Calculated properties

[PET-OMat-S (machine-learned potential)] TaPt (P4/nmm): V/N = 17 Å3/atom
[Stillinger-Weber (force field)] ordered Hg0.25Zn0.75Te (P3m1): second-order elastic constant C44 = 15.73 GPa, Poisson's ratio (Hill) = 0.334, longitudinal acoustic velocity (polycrystalline average) = 3.416 km/s, polycrystalline shear wave velocity = 1.707 km/s, ΘD (elastic) = 184.3 K
[HSE06] Zn4S3O (P63mc): V/N = 18 Å3/atom
[PBEsol] FePb3SeTe3 (R3m) (remark: not the ground state): N(E) within ~0.2 eV of EF = 0.675 states/eV per atom, spin polarization around the Fermi energy = -72.38 %, largest local magnetic moment (spin contribution) = 3.255 μB